Formula  Case  Method  Remark  Result
(0001) surface of β-Si3N4 bearing 6.0 NH2 and 6.0 NH per square nanometer  band of the symmetric N-H stretch of weakly hydrogen-bonded NH2 bonded to Hf and Si (2 modes per cell) at the reacting site after the step N-H* + N-HfCl3* → (N)2HfCl2* + HCl (earlier: HfCl4 binds at N-H and loses Cl as HCl), 1.5 nm² supercell  DFT-PBEsol  another conformer than in r2SCAN+rVV10; the product may have lower forms  mean bond distance of the stretching bonds 1.034 Å
Q³ α-cristobalite SiO2(101) surface (4.9 SiOH nm⁻²)  band of the Si-O stretch of O bonded to Mg and Si (the higher in wavenumber of 2 such; one mode per cell) at the reacting site before the step Mg-O-H* + HfCl4 → Mg-O-HfCl3* + HCl (earlier: MgCp2 binds at O-H and loses Cp as CpH, then H2O replaces the grafted group's Cp with OH, releasing CpH), 1.6 nm² supercell  rev-vdW-DF2  other bonds also changed, which the equation doesn't show  mean bond distance of the stretching bonds 1.586 Å
a-InGaZnO4 surface at a coverage of 6.9 OH/nm²  band of the C-C stretch of CH3 bonded to C (one mode per cell) at the reacting site after the step O-H* + ZnEt2 → O-ZnEt* + C2H6, 1.2 nm² supercell  r2SCAN+rVV10  one small patch, and a learned potential made the glass; the product may have lower forms  mean bond distance of the stretching bonds 1.531 Å
hydroxyl-terminated monoclinic HfO2(-111) with 2.3 terminal and 2.3 bridged OH per nm²  band of the Hf-Cl stretch of Cl bonded to Hf (2 modes per cell) at the reacting site after the step O-HfCl3* + H2O → O-HfCl2(OH)* + HCl (earlier: HfCl4 binds at O-H and loses Cl as HCl), 1.3 nm² supercell  DFT-PBEsol  the product may have lower forms  mean bond distance of the stretching bonds 2.347 Å
(2×1)-O on Mo(110), 0.5 ML, threefold hollow adsorption  band of the antisymmetric Mo-O stretch of O bonded to three Mo and Si (the higher in wavenumber of 2 such; one mode per cell) at the reacting site after the step SiMe3(NMe2) → SiMe3* + NMe2*, 1.1 nm² supercell  r2SCAN+rVV10  the product may have lower forms  mean bond distance of the stretching bonds 2.148 Å; Cartesian IFC between the bonded atoms in the bond direction 7.0 eV/Å²
hydroxylated (0001) surface of α-Al2O3 at a bridging OH coverage of 15.3 nm⁻²  band of the C-O stretch of CO bonded to Ru (the lower in wavenumber of 2 such; one mode per cell) at the reacting site after the step Ru(chd)(CO)3 → Ru(chd)(CO)2* + CO (chd = 1,3-cyclohexadiene), 1.4 nm² supercell  rev-vdW-DF2  the product may have lower forms  mean bond distance of the stretching bonds 1.168 Å
clean Ru(0001)  band of the C-O stretch of CO bonded to Ru (mixed with the C-O stretch of CO bonded to W; one mode per cell) at the reacting site after the step W(CO)6 → W(CO)5* + CO*, 1.0 nm² supercell  r2SCAN+rVV10  the product may have lower forms  mean bond distance of the stretching bonds 1.152 Å; Cartesian IFC between the bonded atoms in the bond direction 97.1 eV/Å²
otherwise hydrogen-terminated Si(111) surface  band of the antisymmetric Si-H stretch of SiH2 bonded to Cl and Si (one mode per cell) at the reacting site after the step SiH2Cl2(g) → SiH2Cl* + Cl* (at two neighbouring top atoms (bare Si and bare Si)), 1.2 nm² supercell  DFT-PBEsol  the product may have lower forms  mean bond distance of the stretching bonds 1.497 Å